CaHf7O15 (P1) by DFT-r2SCAN → mean electron mass 11.00 electron masses
BiNpBr6 (C2/m) by r²SCAN+rVV10 → mean electron mass 0.83 electron masses
CdGaON (Pca21) by DFT-r2SCAN → mean electron mass 0.16 electron masses
C22H16Cd2N6O8 (P-1) by r²SCAN+rVV10 → mean electron mass 9.70 electron masses
LaYH2Cl4 (P-6m2) by r²SCAN+rVV10 → mean electron mass 5.10 electron masses
ScPuBr5 (P21/m) by r²SCAN+rVV10 → mean electron mass 5.40 electron masses
TlTm(SO4)2 (C2/m) by DFT-r2SCAN → mean electron mass 0.71 electron masses
SiCl2 (C2/c) by r²SCAN+rVV10 → mean electron mass 2.70 electron masses